According to r²SCAN+rVV10, the reaction O-AlMeCl* + N2H4 → O-AlCl(NHNH2)* + CH4 (co-reactant's ligand exchange; following O-H* + AlMe2Cl → O-AlMeCl* + CH4; the grafted Al is bonded to one O and one OH of the surface) on (101) surface of α-cristobalite SiO₂ with 4.9 Q³ silanols per nm² (in-plane supercell area of 1.63 nm²) (remark: this method missed its lab check on barriers; a lower path may exist) has a reaction barrier with respect to the adsorbed initial state of 1.32 eV, an energy of the transition state with respect to the infinitely separated reactants of 0.01 eV and an activation barrier for the reverse reaction, starting from the adsorbed products of 1.02 eV.

At the HSE06-D3(BJ)//r²SCAN+rVV10 with a ωB97M-V cluster correction level, the etch step (*N)2SiF2 + HCl(g) → (*N)SiClF2 + *NH (HCl breaking the Si-N back bond; once the site has reacted with 1 HF; the site also has a dative bond to *NH2) on β-Si₃N₄(0001) at surface densities of 6.0 F nm⁻² and 6.0 NH nm⁻² (simulation cell of 1.50 nm²) (remark: r2SCAN+rVV10 missed its lab check on barriers) shows an activation energy Ea with respect to the adsorbed reactant state of 2.41 eV and an ETS (relative to separated reactants) of 2.08 eV.

According to HSE06-D3(BJ)//r²SCAN+rVV10, the etch step (*Ge)(*GeH)2Ge(CH3) + HF(g) → (*Ge)(*GeH)GeF(CH3) + *GeH2 (HF breaking the Ge-Ge chain bond) on Ge(110) surface with each topmost Ge atom bonded to one H atom (simulation cell of 1.36 nm²) (remark: r2SCAN+rVV10 missed its lab check on barriers) has an activation energy Ea with respect to the adsorbed reactant state of 2.37 eV, an ETS (relative to separated reactants) of 2.19 eV and a reverse barrier of 1.26 eV.

At the PBE0-D3(BJ) on r²SCAN+rVV10 geometries level, the reaction Si-Si + CH3OH → Si-OCH3 + H-Si of one molecule with one Si-Si bond in hydrogenated amorphous silicon, with 10% H (modelled as H12Si108) (at one 2.36 Å bond picked as typical, with the attacked Si bonded to 4 Si, and the leaving Si to 4 Si at angles of 88°, 102° and 111° to the bond) (remark: barely checked against measurements; a learned potential made the glass; probably about 0.2 eV too low, to judge by coupled cluster on molecules; the highest of 3 saddles) shows a reaction barrier measured from the molecule's most stable state beside the bond of 3.02 eV.

At the r²SCAN+rVV10 level, the reaction AlMe2(OiPr) → AlMe(OiPr)* + Me* (dissociative adsorption) on bare α-Al2O3(0001) (in-plane supercell area of 1.37 nm²) (remark: this method missed its lab check on barriers; no saddle was found; the barrier from the intact adsorbed state is unknown) shows an Ea from the initial state of the path of 0.00 eV.

At the HSE06-D3(BJ)//r²SCAN+rVV10 with a ωB97M-V cluster correction level, the etch step (*Ge)(*Si)(*SiH)GeF + HF(g) + H2O(g) → (*Ge)(*Si)GeF2 + *SiH2 + H2O(g) (HF breaking the Ge-Si dimer bond, with H2O as the proton's relay) on dimerized Si₀.₅Ge₀.₅(100)-(2×1) with all dimer atoms singly capped by hydrogen (reactive Ge (initial bond lengths to F, Si, Si, Ge of 1.77, 2.40, 2.46, 2.44 Å), scission of the 2.46 Å bond, 1.22 nm² supercell) (remark: r2SCAN+rVV10 missed its lab check on barriers; one random arrangement of the alloy) shows an activation energy Ea with respect to the adsorbed reactant state of 1.64 eV, an ETS (relative to separated reactants) of 0.75 eV and an Ea,rev (from adsorbed products) of 1.80 eV.

At the HSE06-D3(BJ)//r²SCAN+rVV10 with a ωB97M-V cluster correction level, the reaction Si-H* + Ga(NMe2)3 → Si-Ga(NMe2)2* + HNMe2 (ligand exchange on a hydrogen-ended surface) on 2×1-reconstructed Si(100) surface with each dimer atom capped by a single hydrogen atom (in-plane supercell area of 1.18 nm²) (remark: not checked against measurements) shows a reaction barrier with respect to the adsorbed initial state of 0.86 eV, an energy of the transition state with respect to the infinitely separated reactants of 0.12 eV, an activation barrier for the reverse reaction, starting from the adsorbed products of 1.86 eV and a largest energy rise from any state to any later state along the reaction coordinate, including product desorption of 0.99 eV.

According to RPBE//r²SCAN+rVV10, the reaction As(CH3)3(g) → As(CH3)2* + CH3* (dissociative adsorption) at the two atoms of one dimer (bare As and bare As) on clean GaAs(001)-c(4×4)β (the dimer is the middle one of its block, 1.28 nm² cell) (remark: r2SCAN+rVV10 missed its lab check on barriers; the saddle covers only part of the step; the saddle may be that of another motion) has an energy barrier measured from the adsorbed state of 2.56 eV and a TS energy vs. separated reactants of 2.83 eV.

At the HSE06-D3(BJ)//r²SCAN+rVV10 level, the etch step *Ga + *OH + HF(g) + HF(g) → *Ga-F + HF(g) + H2O(g) (HF turning OH into H2O, with a second HF as the proton's relay) on hydroxylated β-Ga₂O₃(010) with 5.8 terminal and 5.8 bridging OH per nm² (simulation cell of 1.37 nm²) (remark: not checked against measurements; a higher saddle may lie on the way; the saddle covers only a later part of the step) shows an activation energy Ea with respect to the adsorbed reactant state of 0.08 eV and an ETS (relative to separated reactants) of -1.36 eV.

According to RPBE//r²SCAN+rVV10, the reaction CoCp2 → Co(C5H5)* + C5H5* (dissociative adsorption) on bare Mo(110) (1.12 nm² cell) (remark: r2SCAN+rVV10 missed its lab check on barriers; a higher saddle may lie on the way; crowded by its periodic images; the saddle covers only a later part of the step; the saddle covers only part of the step) has an activation energy referenced to an intermediate of 0.71 eV, a TS energy vs. separated reactants of -0.89 eV and a barrier of the reverse reaction, largest rise from a local minimum to a saddle point of 1.82 eV.

According to rev-vdW-DF2//r²SCAN+rVV10, the ligand transfer F* + HBr → Br* + HF, which hands Br to a top Zr atom (originally bonded to 6 F) on (100) face of β-ZrF₄ (surface area of 1.54 nm² per cell) (remark: r2SCAN+rVV10 missed its lab check on barriers; a barrierless path may exist) has an energy barrier from the adsorbed state of 0.53 eV, an ETS relative to the separated reactants of 0.07 eV and a reverse activation barrier relative to the adsorbed products of 0.16 eV.

According to HSE06-D3(BJ)//r²SCAN+rVV10, the reaction O-H* + (O)2SiCl2* → (O)3SiCl* + HCl (later ligand exchange; following O-H* + SiCl4 → O-SiCl3* + HCl and then O-H* + O-SiCl3* → (O)2SiCl2* + HCl; the grafted Si is bonded to three O of the surface) on hydroxylated monoclinic-phase HfO₂(001) at 7.6 bridging OH per nm² (in-plane supercell area of 1.06 nm²) (remark: r2SCAN+rVV10 missed its lab check on barriers; the products lie above the transition state; the saddle covers only part of the step; the saddle may be that of another motion) has a barrier height ΔE‡ of 1.39 eV and a largest energy rise from any state to any later state along the reaction coordinate, including product desorption of 2.27 eV.

At the rev-vdW-DF2//r²SCAN+rVV10 level, the etch step Cl2(g) → 2 Cl (near the surface, with no covalent bond to it), with none of the surface's bonds parted (the first reaction of Cl2 near the C-C dimer bond of (*C)2(*CH)CH) on diamond(100)-(2×1) surface whose dimer atoms each carry one H (surface area of 1.01 nm² per cell) (remark: r2SCAN+rVV10 missed its lab check on barriers; a spin crossing wasn't calculated; another bond may react more easily; its electronic state is in doubt) shows an energy barrier from the adsorbed state of 1.23 eV, an ETS relative to the separated reactants of 1.06 eV, a reverse barrier of -0.01 eV and an overall activation energy, taken as the largest climb from any state to a later one of 1.25 eV.